DFT results

With LAK on r2SCAN geometries, we obtain for an In atom (neighbours O at 2.09, 2.19, 2.21, 2.32, 2.34 and 2.37 Å; nearest metal Ga at 3.02 Å; 4.75 Å from the defect) at an O vacancy holding one H (charge 0; as H on metal; the missing O was bonded to 2 In, 1 Ga and 1 Zn; nearest metals In at 1.9 Å, In at 2.5 Å, Zn at 2.6 Å, Ga at 2.9 Å and Zn at 3.4 Å) in amorphous InGaZnO4 of low density (4.75 g/cm³) (remark: not checked against measurements; a learned potential made the glass; it may ionize in a larger cell; the isotropic part lacks core polarization; this form is never the stable one in HSE06) a ¹¹⁵In hyperfine tensor average (A_xx + A_yy + A_zz)/3 of 164 MHz, a principal hyperfine parameter A_ii of ¹¹⁵In (smallest in magnitude) of 163 MHz, an intermediate-magnitude principal value of the ¹¹⁵In hyperfine tensor of 164 MHz and a ¹¹⁵In hyperfine coupling tensor principal component (largest in magnitude) of 166 MHz.
With HSE06 on r2SCAN geometries, we obtain for an In atom (neighbours O at 2.05, 2.10, 2.14, 2.40 and 2.49 Å; nearest metal Ga at 3.15 Å; 2.13 Å from the defect) at an O vacancy holding one H (charge 0; as H on metal; the missing O was bonded to 2 In and 2 Ga; nearest metals Ga at 2.0 Å, In at 2.1 Å, Ga at 2.2 Å, In at 2.2 Å and Zn at 3.4 Å) in amorphous In-Ga-Zn oxide (In:Ga:Zn = 2:3:1) (remark: not checked against measurements; a learned potential made the glass; it may ionize in a larger cell; this method's Ga and In couplings were 30 to 70% too small in two measured radicals; the isotropic part lacks core polarization; this form is never the stable one in HSE06) a ¹¹⁵In hyperfine tensor average (A_xx + A_yy + A_zz)/3 of 743 MHz, a principal hyperfine parameter A_ii of ¹¹⁵In (smallest in magnitude) of 728 MHz, an intermediate-magnitude principal value of the ¹¹⁵In hyperfine tensor of 730 MHz and a ¹¹⁵In hyperfine coupling tensor principal component (largest in magnitude) of 771 MHz.
With r2SCAN meta-GGA, we obtain for an In atom (neighbours O at 2.11, 2.14, 2.20 and 2.53 Å; nearest metal In at 3.30 Å; 2.01 Å from the defect) with the most spin in its sphere at an O vacancy holding one H (charge 0; as H on metal; the missing O was bonded to 2 In and 1 Ga; nearest metals In at 2.0 Å, Ga at 2.2 Å, Ga at 2.9 Å, In at 3.3 Å and In at 3.6 Å) in non-crystalline In-Ga oxide of metal composition In:Ga = 3:1 (remark: not checked against measurements; a learned potential made the glass; it may ionize in a larger cell; this method's Ga and In couplings were 30 to 70% too small in two measured radicals; the isotropic part lacks core polarization; this form is never the stable one in HSE06) a ¹¹⁵In hyperfine tensor average (A_xx + A_yy + A_zz)/3 of 6367 MHz, a principal hyperfine parameter A_ii of ¹¹⁵In (smallest in magnitude) of 6303 MHz, an intermediate-magnitude principal value of the ¹¹⁵In hyperfine tensor of 6310 MHz and a ¹¹⁵In hyperfine coupling tensor principal component (largest in magnitude) of 6487 MHz.
Calculations on an In atom (neighbours O at 2.02, 2.09, 2.24 and 2.28 Å; nearest metal Zn at 3.17 Å; 1.91 Å from the defect) at an O vacancy with one H 2.3 Å away (charge 0; as H on metal; the missing O was bonded to 3 In and 1 Zn; the metals nearest to the vacant site are In at 1.9 Å, In at 2.0 Å, In at 2.7 Å, Zn at 2.7 Å and In at 3.4 Å) in a-In–Ga–Zn–O with cation ratio In:Ga:Zn = 5:1:3 with LAK on r2SCAN geometries (remark: not checked against measurements; a learned potential made the glass; the structure isn't a minimum in HSE06; the isotropic part lacks core polarization; this form is never the stable one in HSE06) yield a ¹¹⁵In hyperfine tensor average (A_xx + A_yy + A_zz)/3 of 1176 MHz, a principal hyperfine parameter A_ii of ¹¹⁵In (smallest in magnitude) of 1110 MHz, an intermediate-magnitude principal value of the ¹¹⁵In hyperfine tensor of 1115 MHz and a ¹¹⁵In hyperfine coupling tensor principal component (largest in magnitude) of 1304 MHz.
With HSE06 on r2SCAN geometries, we obtain for an In atom (neighbours O at 2.03, 2.10 and 2.14 Å; nearest metal In at 3.08 Å; 2.28 Å from the defect) with the most spin in its sphere at an O vacancy holding one H (charge 0; as H on metal; the missing O was bonded to 3 In; nearest metals In at 1.8 Å, In at 2.3 Å, In at 2.3 Å, Zn at 3.1 Å and In at 3.5 Å) in amorphous In-Zn oxide (In:Zn = 2:1) (remark: not checked against measurements; a learned potential made the glass; it may ionize in a larger cell; this method's Ga and In couplings were 30 to 70% too small in two measured radicals; the isotropic part lacks core polarization; this form is never the stable one in HSE06) a ¹¹⁵In hyperfine tensor average (A_xx + A_yy + A_zz)/3 of 2448 MHz, a principal hyperfine parameter A_ii of ¹¹⁵In (smallest in magnitude) of 2376 MHz, an intermediate-magnitude principal value of the ¹¹⁵In hyperfine tensor of 2377 MHz and a ¹¹⁵In hyperfine coupling tensor principal component (largest in magnitude) of 2592 MHz.
Calculations on an In atom (neighbours O at 2.05, 2.08, 2.12 and 2.33 Å; nearest metal In at 3.26 Å; 2.1 Å from the defect) with the most spin in its sphere at an O vacancy with one H 3.3 Å away (charge 0; as H on metal; the missing O was bonded to 3 In; the metals nearest to the vacant site are In at 1.6 Å, In at 2.1 Å, In at 2.4 Å, In at 3.1 Å and In at 3.8 Å) in am-In₂O₃ with LAK on r2SCAN geometries (remark: not checked against measurements; a learned potential made the glass; the isotropic part lacks core polarization; this form is never the stable one in HSE06) yield a ¹¹⁵In hyperfine tensor average (A_xx + A_yy + A_zz)/3 of 1568 MHz, a principal hyperfine parameter A_ii of ¹¹⁵In (smallest in magnitude) of 1500 MHz, an intermediate-magnitude principal value of the ¹¹⁵In hyperfine tensor of 1502 MHz and a ¹¹⁵In hyperfine coupling tensor principal component (largest in magnitude) of 1703 MHz.
With LAK on r2SCAN geometries, we obtain for an In atom (neighbours O at 2.03, 2.06, 2.16, 2.22 and 2.25 Å; nearest metal Ga at 3.04 Å; 7.1 Å from the defect) at an O vacancy holding one H (charge 0; as H on metal; the missing O was bonded to 2 In and 2 Ga; nearest metals Ga at 1.7 Å, Ga at 2.3 Å, In at 2.4 Å, In at 2.6 Å and Ga at 3.6 Å) in non-crystalline In-Ga oxide of metal composition In:Ga = 1:2 (remark: not checked against measurements; a learned potential made the glass; it may ionize in a larger cell; the isotropic part lacks core polarization; this form is never the stable one in HSE06) a ¹¹⁵In hyperfine tensor average (A_xx + A_yy + A_zz)/3 of 120 MHz, a principal hyperfine parameter A_ii of ¹¹⁵In (smallest in magnitude) of 113 MHz, an intermediate-magnitude principal value of the ¹¹⁵In hyperfine tensor of 114 MHz and a ¹¹⁵In hyperfine coupling tensor principal component (largest in magnitude) of 131 MHz.